Computed values

Formula  Symmetry  Case  Functional  Remark  Result  observed
ordered K0.5Rb0.5H  P4/mmm  -  DFT (PBEsol)  -  directionally averaged hole effective mass (harmonic mean) 0.437 m_e; isotropic shear modulus μ (Hill approximation) 11.71 GPa; VRH Young's modulus 28.36 GPa; elastic modulus C11 54.99 GPa; elastic modulus C12 -3.25 GPa  -
TiGeN2O  Cc  +0.75% [001]/[100] shear strain  WC  -  directionally averaged hole effective mass (harmonic mean) 2.004 m_e  -
GeSi2O6  C2  -4.5% biaxial strain parallel to (001), zero out-of-plane strain  vdW-DF2  doubtful  directionally averaged hole effective mass (harmonic mean) 2.551 m_e  -
GeZrO4  R-3m  -  DFT (PBE)  -  directionally averaged hole effective mass (harmonic mean) 0.976 m_e  -
YSc3AlInN6  Pmm2  ε_[100] = -0.8%, uniaxial  DFT (PBEsol)  -  directionally averaged hole effective mass (harmonic mean) 0.589 m_e; total energy per atom referenced to zero strain 0.915 meV/atom; uniaxial stress σ (positive in tension) -2.989 GPa  -
YScTa2O8  C2  -  DFT (PBE)  doubtful  directionally averaged hole effective mass (harmonic mean) 2.101 m_e  -
Zn4SSe2Te  P3m1  +2.4% biaxial strain parallel to (0001)  r2SCAN meta-GGA  -  directionally averaged hole effective mass (harmonic mean) 0.324 m_e; total energy per atom referenced to zero strain 9.907 meV/atom; average in-plane normal stress (+ tensile, − compressive) 2.743 GPa  -
W3S4Se2  -  sheet, +2.4% biaxial strain in its plane  GFN1-xTB (tight binding)  -  directionally averaged hole effective mass (harmonic mean) 0.993 m_e; total energy per atom referenced to zero strain 13.84 meV/atom; mean in-plane 2D stress (positive = tensile) 2.924 N/m  -
Mg3ZnS2Se2  P3m1  on the lattice of Cd3ZnS2Se2  DFT (PBEsol)  -  directionally averaged hole effective mass (harmonic mean) 0.547 m_e  -
CuInW2O8  P2  ε_[001] = +2%, uniaxial  DFT (PBE)  doubtful  directionally averaged hole effective mass (harmonic mean) 2.732 m_e  -
lithium niobite (LiNbO2)  -  -1% biaxial strain parallel to (11-20)  optB88-vdW  -  directionally averaged hole effective mass (harmonic mean) 0.644 m_e  -
1T-HfS2  P-3m1  -2% uniaxial strain along [1-100]  GLLB-SC  -  directionally averaged hole effective mass (harmonic mean) 0.510 m_e  -
ZrTiCo2P2  P-4m2  -  r2SCAN+rVV10  -  directionally averaged hole effective mass (harmonic mean) 1.053 m_e  -
GeWO5  I4mm  -  DFT (PBEsol)  doubtful  directionally averaged hole effective mass (harmonic mean) 1.414 m_e  -
Pb3SnTi2O9  Pmm2  -  LDA+U  doubtful  directionally averaged hole effective mass (harmonic mean) 0.542 m_e  -
Pb2OF2  C2/m  -  r2SCAN meta-GGA  -  directionally averaged hole effective mass (harmonic mean) 0.777 m_e  -
ordered AlP0.5Sb0.5  R3m  ε_[0001] = -2%, uniaxial  WC  -  directionally averaged hole effective mass (harmonic mean) 0.220 m_e  -
GeBiSbTe4  -  two-dimensional crystal, isotropic in-plane strain of +0.5%  GLLB-SC  -  directionally averaged hole effective mass (harmonic mean) 0.451 m_e  -
SnZn3Hf4O12  Im-3  -  DFT (PBEsol)  -  directionally averaged hole effective mass (harmonic mean) 5.491 m_e; isotropic shear modulus μ (Hill approximation) 86.26 GPa; VRH Young's modulus 226.8 GPa; elastic modulus C11 365.9 GPa; elastic modulus C12 123.5 GPa  -
In2GaAlO6  P-6m2  -  DFT (PBEsol)  -  directionally averaged hole effective mass (harmonic mean) 1.780 m_e  -
AlInO3  R3c  -  LAK  -  directionally averaged hole effective mass (harmonic mean) 2.901 m_e  -
TiGe3O8  Immm  on the lattice of SiGe3O8  MS2  -  directionally averaged hole effective mass (harmonic mean) 1.379 m_e  -
tetragonal WO3  P4/ncc  +3% biaxial strain parallel to (100)  DFT (PBE)  doubtful  directionally averaged hole effective mass (harmonic mean) 1.613 m_e  -
ordered W0.5Mo0.5Te2  -  two-dimensional crystal, isotropic in-plane strain of +0.8%  PW91  -  directionally averaged hole effective mass (harmonic mean) 0.520 m_e; total energy per atom referenced to zero strain 1.283 meV/atom; mean in-plane 2D stress (positive = tensile) 0.808 N/m  -
ordered CdSe0.25Te0.75  P3m1  -1% biaxial strain parallel to (0001)  DFT (PBE)  doubtful: the gap is so narrow that the bands may be inverted  directionally averaged hole effective mass (harmonic mean) 0.121 m_e  -
WMoSSe3  P3m1  -  r2SCAN+rVV10  -  directionally averaged hole effective mass (harmonic mean) 0.856 m_e  -
Ge2Y2Te5  P-3m1  -  rVV10  -  directionally averaged hole effective mass (harmonic mean) 1.222 m_e  -
ordered AlP0.25Sb0.75  Pmm2  +1% biaxial strain parallel to (001)  revPBE+D3  doubtful  directionally averaged hole effective mass (harmonic mean) 0.356 m_e  -
Nb2O5  I4/mmm  pressurized to 1.5 GPa  DFT-LDA  doubtful  directionally averaged hole effective mass (harmonic mean) 1.452 m_e  -
33R-SiC  -  ε_[0001] = -1.6%, uniaxial  r2SCAN meta-GGA  -  directionally averaged hole effective mass (harmonic mean) 0.502 m_e; total energy per atom referenced to zero strain 4.777 meV/atom; uniaxial stress σ (positive in tension) -9.331 GPa  unstrained SiC (4H, P63mc): hole mass 1 m_e (300 K)
Sr2ScNbO6  I4/m  -  revPBE  doubtful  directionally averaged hole effective mass (harmonic mean) 2.207 m_e  -
Mg3CdZn2O6  Cm  +2% biaxial strain parallel to (001)  DFT (PBEsol)  doubtful  directionally averaged hole effective mass (harmonic mean) 0.981 m_e  -